Within LDA on r2SCAN+rVV10 geometries, a shorted BaTiO<sub>3</sub>-based FeCAP (P4mm phase, (001) orientation) with Fe(001) electrodes (16 cation planes thick, ending in TiO2 below and BaO above, bcc Fe strained to fit the film, abrupt single-domain model, polarized away from the top interface) (remark: not checked against measurements; carriers spilled into the film in r2SCAN+rVV10, so barriers and fields reflect a pinned band edge, not the interface) is found to have an electric field in the film perpendicular to the interfaces (positive in the polarisation direction) of 0.0 MV/cm.

The band of the O-H stretch of weakly hydrogen-bonded OH bonded to Si (one mode per cell) at the reacting site after the step O-H* + Hf(OiPr)4 → O-Hf(OiPr)3* + iPrOH on α-cristobalite SiO2(101) with 4.9 single silanols per nm² (1.6 nm² cell) was studied in r2SCAN+rVV10 (remark: not checked against measurements; the product may have lower forms), where its I<sub>IR</sub> per cell (E ⊥ surface) equals 10 km/mol.

SiH<sub>3</sub>SiH<sub>2</sub>SiH<sub>2</sub>* on Co/Si-terminated CoSi(100) with 1.9 EtCp/nm² (surface cell area 1.56 nm²) was studied in r2SCAN+rVV10//rev-vdW-DF2 (remark: the same calculation in rev-vdW-DF2 missed its lab check on clean surfaces; the slab's lower magnetic state isn't used), where its formation energy referenced to gas-phase SiH<sub>4</sub> and H<sub>2</sub> equals -3.57 eV.

A C atom (bonded to H and 2 C) of intact adsorbed acetylacetone (enol) on bare amorphous Al2O3 (coverage 0.90 per nm²) was studied in r2SCAN ΔSCF on r2SCAN+rVV10 geometries (remark: not checked against measurements; one small patch, and a learned potential made the glass; at best metastable, as a reacted form is lower), where its C 1s BE shift (ref. C bound to H and 2 C in Hacac vapor) equals -0.39 eV, its initial-state part of the C 1s shift (relative to C bonded to H and 2 C in gaseous Hacac) equals 0.50 eV and its final-state (screening) part of the C 1s shift (relative to C bonded to H and 2 C in gaseous Hacac) equals -0.89 eV.

An O atom (bonded to 2 Ga and 1 Zn; 2.69 Å from the defect) at interstitial H (charge -1; as H on metal; nearest metals Zn at 1.7 Å, Ga at 1.8 Å, Zn at 3.1 Å, Zn at 3.2 Å and Ga at 3.2 Å) in amorphous Ga-Zn-O with Ga:Zn = 1:1 was studied in r²SCAN (remark: not checked against measurements; a learned potential made the glass; usually not the lowest form at this charge; without the cell's charged background, about 0.2 eV higher per unit of positive charge; with the core hole its sign may differ), where its O 1s binding energy shift in the initial-state approximation, relative to the O mean in the pristine film equals -0.80 eV and its change in the atom's initial-state O 1s binding energy on introducing the defect equals -0.26 eV.

diffusion of F within the plane of the Σ3 (111)/[1-10] symmetric tilt GB of FCC Ir was studied in r²SCAN (remark: this method missed its lab check), where its diffusion activation energy along [1-10], including any defect formation equals 2.46 eV, its diffusion activation energy along [11-2], including any defect formation equals 2.46 eV, its activation energy in the easiest direction minus the bulk value equals -0.48 eV and its segregation-corrected activation energy difference, Q<sub>gb</sub> + E<sub>seg</sub> − Q<sub>bulk</sub> (easiest direction) equals -0.74 eV.

Within r2SCAN+rVV10, a free-standing (100) film of 6 cation layers cut from α-PbO2-type (Pbcn) GeO2 (indexed on a 4.3 × 5.3 × 4.8 Å cell, with 3 H2O taken up on each face per 25 Å² cell) (remark: not checked against measurements; some molecules are loosely bound and turn easily; sensitive to the arrangement of H) is found to have a cation interlayer relaxation Δd_1,2 vs. bulk (counted from the higher-E<sub>vac</sub> surface) of 0.5 %, a cation interlayer relaxation Δd_2,3 vs. bulk (counted from the higher-E<sub>vac</sub> surface) of -0.1 %, a cation interlayer relaxation Δd_3,4 vs. bulk (counted from the higher-E<sub>vac</sub> surface) of 0.0 %, a cation interlayer relaxation Δd_4,5 vs. bulk (counted from the higher-E<sub>vac</sub> surface) of -0.1 % and a cation interlayer relaxation Δd_5,6 vs. bulk (counted from the higher-E<sub>vac</sub> surface) of 0.5 %.

Within r²SCAN, an O atom (bonded to 2 In, 1 Ga and 1 Zn; 3.04 Å from the defect) at an O vacancy (charge 0; the missing O was bonded to 1 In and 2 Ga; nearest metals Ga at 1.7 Å, Ga at 1.8 Å, In at 2.6 Å, In at 3.2 Å and Zn at 3.5 Å) in amorphous InGaZnO_x (In/Ga/Zn molar ratio 2/3/1) (remark: not checked against measurements; a learned potential made the glass; with the core hole its sign may differ) is found to have an O 1s binding energy shift in the initial-state approximation, relative to the O mean in the pristine film of 0.21 eV and a change in the atom's initial-state O 1s binding energy on introducing the defect of -0.02 eV.

A surface Zn atom (bonded to 4 O; 1.3 Å below the adsorbate-free surface's top heavy atom; one of 2 alike) beside intact adsorbed H2O2 on hydroxylated (0001) surface of wurtzite ZnO with 5.6 bridging OH groups per nm² (surface concentration Γ = 0.92 nm⁻²) was studied in r2SCAN ΔSCF on r2SCAN+rVV10 geometries (remark: the slab has an unscreened polarization field; at best metastable, as a reacted form is lower; a bond of the surface opens), where its final-state component of the Zn 2p3/2 CLS (referenced to the substrate line) equals 0.21 eV.

Within r2SCAN+rVV10, the etch step (*Si)2SiH2 → the surface without it + SiH2(g) (SiH2 leaving; once the site has reacted with 1 H2) on H/Si<sub>0.5</sub>Ge<sub>0.5</sub>(100)-(2×1) at a coverage of one H on each dimer atom (Si site with initial bond lengths Si–H 1.49 and 1.49 Å, Si–Si 2.35 and 2.35 Å, cleavage of the 2.35 Å bond, 1.22 nm² surface cell) (remark: one random arrangement of the alloy) is found to have a zero-point correction to the reaction energy to the separated products of -0.19 eV.

Within r2SCAN on HSE06 geometries, Nb incorporated on the Hf sublattice neighboring Si incorporated on the Hf sublattice in baddeleyite-type HfO<sub>2</sub> (charge -1, spin 1, about C1 symmetry, nucleus: O with 2 Hf at 2.01 to 2.07 Å and 1 Nb at 2.15 Å, 2.15 Å from the atom with the most spin) is found to have a nuclear quadrupole coupling constant of ¹⁷O of -1.53 MHz and a ∫(ρ↑ − ρ↓) dV over the atom's Voronoi cell of 0.071 electrons.

The reaction HBr(g) → Br(surface) + 1/2 H2(g) on initially unpassivated silicon (111), 2×2 adatom model with rest atoms, after adsorbing 3.9 bromine atoms per nm² (1.53 nm² surface cell) was studied in r2SCAN+rVV10 (remark: this method missed its lab check on metals), where its integral reaction energy at this coverage, averaged from zero coverage equals -1.90 eV.

a free-standing (100) film of 6 cation layers cut from polar orthorhombic (Pca21) Hf0.5Zr0.5O2 (polar axis c, Hf and Zr in alternate planes, 1×2 cell, bare, doped with 1 Mg for Hf and 1 O vacancy per 51 Å² cell, dopants in the middle layers) was studied in LDA on r2SCAN+rVV10 geometries (remark: not checked against measurements; the doped film is only metastable; includes a rearrangement of a face), where its Mg dopant solution energy vs. rock-salt MgO taken in and monoclinic HfO<sub>2</sub> expelled equals 1.429 eV per Mg.

Within harmonic transition-state theory on RPBE//rev-vdW-DF2, the elementary step Si<sub>3</sub>H<sub>8</sub>* → SiH<sub>3</sub>SiHSiH<sub>3</sub>* + H* on the Si termination of tetragonal MoSi<sub>2</sub>(112) at 6.5 nm⁻² Br precoverage (surface cell area 1.24 nm²) (remark: the surface itself rearranges; the layer has a lower arrangement that the search missed; the layer rearranges into a higher form than its reference, and a lower one may exist; the reactant is unbound in this method, so this means little) is found to have a log10 of the forward rate constant in s⁻¹ at 200 °C of -11.9, a log10 of the forward rate constant in s⁻¹ at 300 °C of -7.8 and a log10 of the forward rate constant in s⁻¹ at 400 °C of -4.9.

the reaction Ni(acac)* → Ni* + acac* on Al-terminated Ni2Al3(10-11) (acac: acetylacetonate) was studied in r2SCAN+rVV10//rev-vdW-DF2 (remark: the same calculation in rev-vdW-DF2 missed its lab check; the barrier may be too low, as DFT didn't follow the whole path; the barrier may be far too high, as the path may not begin at the reactant's lowest pose; an earlier saddle may be higher), where its intrinsic activation energy of the surface step, from the adsorbed reactant equals 1.16 eV.

Within r2SCAN+rVV10, a perovskite (SrZrO<sub>3</sub>)_8 cell with In occupying 1 and Nb occupying 1 of the Zr positions (most stable configuration found, fully relaxed, P-1 symmetry, pseudocubic a ≤ b ≤ c) (remark: this method missed its lab check) is found to have a soft-mode frequency ω<sub>s</sub> in the a direction of 110 cm⁻¹, a frequency of the soft mode polarized along b of 95 cm⁻¹, a soft phonon frequency for polarization along c of 205 cm⁻¹, a relative contribution of the soft mode to the lattice dielectric constant along a of 0.21, a fractional soft-mode contribution to ε<sub>ion</sub> along b of 0.19 and a c-axis soft-mode contribution normalized to the c-axis ionic dielectric constant of 0.18.

the gas-phase dissociative electron attachment e⁻ + Zr(NMe2)3(OSiH3) → Zr(NMe2)2(OSiH3) + NMe2⁻ was studied in B2GP-PLYP-D3(BJ)//ωB97X-D3(BJ) (remark: not checked against measurements), where its 0 K thermochemical threshold energy equals 3.42 eV.

Within RPBE//rev-vdW-DF2, CH<sub>3</sub>CH<sub>2</sub>OH* → CH<sub>2</sub>CH<sub>2</sub>OH* + H* on acac-precovered Rh(111) (1.9 acac/nm²) (1.57 nm² cell, acac: acetylacetonate) (remark: any barrier to entering the layer is left out) is found to have an apparent activation energy relative to the gas-phase reactant of 1.29 eV.

substitutional Ga on an Hf site near the amorphous HfO<sub>2</sub>/amorphous InGaZn<sub>4</sub>O<sub>7</sub> interface (6-coordinated site (all O) in amorphous HfO<sub>2</sub>, 6.0 Å away from interface 2) was studied in HSE (remark: one site in one model), where its M<sub>tot</sub> (spin) for charge state +2 equals 1 Bohr magnetons, its d(Ga–O), shortest bond of the Ga atom, q = +2 equals 1.914 Å, its IAO partial charge on Ga (charge state +2) equals 1.06 e and its largest atomic Hirshfeld spin population, on O, charge state +2 equals 0.48 Bohr magnetons.

An O atom (bonded to 4 In; 3.72 Å from the defect) at interstitial H (charge -1; as H on metal; nearest metals In at 2.1 Å, In at 2.2 Å, In at 2.4 Å, In at 2.5 Å and In at 3.2 Å) in amorphous In2O3 was studied in LAK on r2SCAN geometries (remark: such values missed their lab check; a learned potential made the glass; usually not the lowest form at this charge; includes a lasting rearrangement of the glass), where its nuclear quadrupole coupling constant C_Q of ¹⁷O equals -2.78 MHz.

Within r²SCAN, Ag diffusion along the Σ17 (410)[001] symmetric tilt grain boundary in fcc Cu (remark: this method missed its lab check) is found to have an energy difference between substitutional Ag and the most stable state of Ag there of 0.00 eV, an energy of the Ag_Cu–V_Cu pair relative to the most stable Ag state there of 0.46 eV and an Ag interstitial(cy) energy relative to the Ag ground-state configuration there of 0.33 eV.

A B atom (bonded to 3 F, and to O of the surface) of intact adsorbed BF3 on hydroxyl-covered monoclinic ZrO<sub>2</sub>(-111) with a bridging OH density of 4.5 × 10¹⁴ cm⁻² (surface concentration Γ = 0.75 nm⁻²) was studied in r2SCAN on r2SCAN+rVV10 geometries (remark: a bond of the surface opens), where its Bader charge on B in the ground state equals 2.45 e, its atoms-in-molecules (AIM) charge on B with the core vacancy present and its charge counted equals 2.28 e and its adsorbate Bader electron gain in the core-hole state (overstates charge transfer) equals 0.50.

Within HSE06 + one-dimensional multiphonon theory, Ca incorporated on the Ga sublattice neighboring P incorporated on the N sublattice in GaN (μ<sub>tot</sub>(q = +1) = 0 μB, μ<sub>tot</sub>(q = 0) = 1 μB, q = +1 in a metastable atomic configuration) (remark: it has rearranged away from the named sites; the carrier changes its orbital on the way; one vibration describes it poorly; from an extrapolated curve; other routes probably dominate; such values missed their lab check badly, and real capture can be far faster) is found to have a direct multiphonon hole capture cross-section at 450 K, charge state 0 of 1.6e-19 cm², a nonradiative hole capture coefficient at room temperature, direct multiphonon emission, for a centre initially in charge state 0 of 3.9e-14 cm³/s and an activation energy of the hole capture cross section near 300 K for charge state 0 of 0.29 eV.

A Cl atom (in ClH2Si; bonded to Si, and to Ti of the surface) of reacted SiH2Cl2 (split into ClH2Si (on O and Ti) and Cl (on Ti)) on clean (101) face of TiO<sub>2</sub> in the anatase structure (surface concentration Γ = 0.86 nm⁻²) was studied in PBEsol ΔSCF on r2SCAN+rVV10 geometries (remark: not checked against measurements; other products may be lower), where its Cl 2p3/2 binding energy minus that of Cl bonded to Si in gaseous SiH<sub>2</sub>Cl<sub>2</sub> equals -1.50 eV.